Computed values

## HfO2 in Pca21, F on O's site next to Sr on Hf's site, in its lowest form at each charge
HSE06 results
remark: not checked against measurements
relaxation volume in charge state -1 with the Fermi level at the valence band maximum: 13.3 Å³
relaxation volume for q = -1, EF at the CBM: 11.9 Å³
slope of defect formation energy vs. (001) biaxial tensile strain, charge state -1, Fermi level at VBM: -233 meV/%
dE^f/dε under [100] uniaxial tension, charge state -1, EF = EV: -56 meV/%

## 4H-silicon carbide, oxygen replacing carbon adjacent to germanium replacing silicon, most stable geometry for each charge state
HSE06 results
remark: not checked against measurements
relaxation volume in charge state 0: 5.0 Å³
formation energy sensitivity to equibiaxial tensile strain in the (001) plane for the defect with charge 0, ∂E_form/∂ε: -91 meV/%
rate of change of the formation energy with uniaxial-stress tensile strain along [100], q = 0, lowest value over orientations: -112 meV/%
maximum ∂E_form/∂ε over orientations, uniaxial tension along [100] with lateral relaxation, charge state 0: 95 meV/%